First-principles data

Crystal	Symmetry	Case	Theory	Remark	Result	experimental value
(001) Al<sub>12</sub>Mn surface	Im-3	11.1 Å film	r²SCAN	-	E<sub>vac</sub> − E<sub>F</sub> 4.02 eV	-
(010) cementite-type Pd<sub>3</sub>P surface	-	3.7 Å film	r²SCAN	-	E<sub>vac</sub> − E<sub>F</sub> 4.55 eV	-
Mo<sub>3</sub>S<sub>5</sub>Se	Cm	two-dimensional (2D) nanosheet, 1 layer	LDA	doubtful	electron affinity (EA) 4.22 eV	-
Sn<sub>4</sub>GeS<sub>3</sub>Te<sub>2</sub>	R3m	-	HSE	doubtful: the step to a band edge, which was taken from another method's bands, may not hold here	calculated VBM–CBM gap 0.00 eV	-
GeSi<sub>3</sub>	Imm2	-	GGA-PBEsol	-	V/N 20.6 A^3/atom	-
TaHfN<sub>2</sub>	P-6m2	neutral native N interstitial (N<sub>i</sub>), 36-atom cell	r²SCAN	-	maximum host-atom displacement 0.297 Å	-
Ga<sub>6</sub>NP<sub>2</sub>As<sub>3</sub>	Cm	-	PET-MAD-S 1.6 (machine-learned potential)	-	Voigt–Reuss–Hill shear modulus 48.59 GPa; VRH Young's modulus 120.9 GPa; ν (Hill average) 0.244; Vickers hardness (empirical model) 7.337 GPa; longitudinal sound speed in the polycrystalline material 5.343 km s⁻¹; transverse wave speed c<sub>T</sub> in a polycrystalline solid 3.108 km s⁻¹	-
rock-salt AgCl	Fm-3m	(001) surface, 11.1 Å film	GGA-PBEsol	-	IP 5.59 eV	AgCl (Fm-3m): ionisation energy 6 eV (photoemission threshold)
CdHgTe<sub>2</sub>	I-42d	-	GGA-PBEsol	-	calculated VBM–CBM gap 0.00 eV	-
wurtzite boron phosphide	-	-	PBE+D4	-	calculated VBM–CBM gap 1.06 eV	BP (zinc blende, F-43m): band gap 2.0 eV
NiAl3	R-3m	-	GGA-PBEsol	-	calculated VBM–CBM gap 0.00 eV	NiAl3 (Pnma): band gap 0 eV (metallic, no gap)
MoN (molybdenum mononitride)	P6<sub>3</sub>/mmc	W replacing Mo (WMo) (site 2 of 2), 25% W	rSCAN	-	density of electronic states g(E) within roughly 0.4 eV on either side of the Fermi level 0.378 states/eV per atom	-
Li<sub>2</sub>PNO<sub>6</sub>	R32	-	r²SCAN	doubtful: it includes the strain energy of another functional's geometry	formation energy per atom -1.59 eV per atom	-
RbKBaSr5	Amm2	-	LDA	-	density of electronic states g(E) within roughly 0.4 eV on either side of the Fermi level 0.949 states/eV per atom; ΔH<sub>mix</sub> relative to RbKBa<sub>6</sub> (P-6m2) and RbKSr<sub>6</sub> (P-6m2) -0.664 meV per atom	-
(11-20) Sn<sub>2</sub>CGe surface	P3m1	7.9 Å film	GGA-PBEsol	doubtful: it includes the strain energy of another functional's geometry	surface energy γ 0.54 J/m^2	-
(110) SnHfS<sub>4</sub> surface	Imma	7.7 Å film	HSE06@PBE	-	calculated VBM–CBM gap 1.82 eV	-
CoB (cobalt monoboride)	-	film, in (010) orientation,, about 11 Å thick	RPBE	-	E<sub>vac</sub> − E<sub>F</sub> 4.89 eV	-
Fe<sub>2</sub>KAs<sub>2</sub>	I4/mmm	-	GGA-PBE	-	density of electronic states g(E) within roughly 0.4 eV on either side of the Fermi level 0.756 states/eV per atom; spin polarization ratio near the Fermi energy -57.78 %; highest spin moment of any atom 0.900 μB	-
InSb (indium antimonide)	-	film, in (110) orientation,, about 9 Å thick	HSE06@PBE	-	electron affinity (EA) 3.68 eV	-
GaInS<sub>2</sub>	Pmn2<sub>1</sub>	-	GGA-PBEsol	-	V/N 21.1 A^3/atom	-
CuInSSe	P3m1	-	GGA-PBE	-	density of electronic states g(E) within roughly 0.2 eV on either side of the Fermi level 0.200 states/eV per atom; average electron speed at the Fermi level 2.618 10⁵ m/s	-
HfTiO<sub>4</sub> (hafnium titanate)	P2/c	-	SevenNet-0 (machine-learned potential)	-	V/N 13.0 A^3/atom	-
(11-20) Zn<sub>2</sub>SSe surface	R3m	7.9 Å film	optB88-vdW	-	IP 6.12 eV	-
(110) AlGaTi<sub>2</sub> surface	Pmmm	11.6 Å film	r²SCAN	-	density of electronic states g(E) within roughly 0.2 eV on either side of the Fermi level 0.938 states/eV per atom	-
Zr (zirconium)	-	film, in (0001) orientation,, about 8 Å thick	PBE+SOC	-	E<sub>vac</sub> − E<sub>F</sub> 3.48 eV	-
(11-20) Cu<sub>2</sub>Pt surface	P-3m1	4.0 Å film	GGA-PBE	-	density of electronic states g(E) within roughly 0.2 eV on either side of the Fermi level 0.852 states/eV per atom	-
vacancy-ordered double perovskite Rb2SnCl6	Fm-3m	(111) surface, 5.8 Å film	PET-OMAD-S (machine-learned potential)	-	surface energy γ 0.05 J/m^2	-
InAlO<sub>3</sub>	P6<sub>3</sub>/mmc	Ti replacing Al (TiAl), 1 in 8	HSE	-	calculated width of the largest electronic gap close to E<sub>F</sub> 3.822 eV; calculated gap between the highest occupied and lowest unoccupied levels 0.000 eV	-
Sn<sub>4</sub>RuMg	I4/mcm	neutral native Mg interstitial (Mg<sub>i</sub>), 24-atom cell	GGA-PBE	doubtful	density of electronic states g(E) within roughly 0.4 eV on either side of the Fermi level 0.374 states/eV per atom	-
(100) epsilon-SnCu<sub>3</sub> surface	Pmmn	8.5 Å film	r²SCAN	-	E<sub>vac</sub> − E<sub>F</sub> 4.67 eV	-
WMo3	Cmmm	Ta substituting for Mo (next to 8 Mo), 3.7% Ta	GGA-PBEsol	-	a-axis lattice constant 3.141 Å; b-axis lattice constant 4.436 Å; c-axis length 8.894 Å; average distance from the impurity site to the 8 nearest atoms 2.736 Å; volume change per atom 0.193 %	-
SiGe<sub>7</sub>	P-43m	-	PET-OMat-S (machine-learned potential)	-	incompressibility 58 GPa	-